First-principles data

Compound & Symmetry & Case & Functional & Remark & Result \\
\hline
SnCu$_2$GeO$_4$ & Cm & - & DFT (LDA) & doubtful: it relaxed to a cell whose proportions differ from the given one's by over 8% & electronic density of states near the Fermi level (within about 0.2 eV) 0.386 states/eV per atom \\
Ni6SbTe2 & I4mm & - & DFT-r2SCAN & - & electronic density of states near the Fermi level (within about 0.2 eV) 0.656 states/eV per atom \\
NiBiO$_3$ & R3c & - & revPBE & - & electronic density of states near the Fermi level (within about 0.2 eV) 0.535 states/eV per atom \\
B2 ZrCu & - & - & DFT-PBE & - & electronic density of states near the Fermi level (within about 0.2 eV) 1.374 states/eV per atom \\
Co$_4$ZrSrAs$_4$ & C2/m & in the ferromagnetic phase & WC & - & electronic density of states near the Fermi level (within about 0.2 eV) 0.534 states/eV per atom; near-E$_F$ spin polarization -3.24 %; largest on-site spin moment 0.672 μ_B \\
WMo2Ni2 & C2/m & +2% uniaxial strain along [100], other dimensions held & DFT-PBE & - & electronic density of states near the Fermi level (within about 0.2 eV) 0.737 states/eV per atom; strain energy E$_s$ 6.770 meV atom⁻¹; stress along the uniaxial loading direction (positive for tension) 7.833 GPa \\
SnZnTi$_4$N$_2$ & P-6m2 & -0.5% isotropic strain within the (0001) plane & DFT-PBE & - & electronic density of states near the Fermi level (within about 0.2 eV) 0.545 states/eV per atom \\
CuSe & P6$_3$/mmc & NiAs-type input structure & PBE+D3(BJ) & - & electronic density of states near the Fermi level (within about 0.2 eV) 0.569 states/eV per atom; average band velocity magnitude at E$_F$ 6.206 10⁵ m/s; E − E(P63/mmc) -6.07 meV atom⁻¹ \\